Formula & Space group & Theory & Mean density of states in a window of roughly ±0.4 eV centred on E$_F$ [states/eV per atom] \\
\hline
Hf$_3$Zr$_2$C$_2$N$_3$ & Cm & PBEsol & 0.242 \\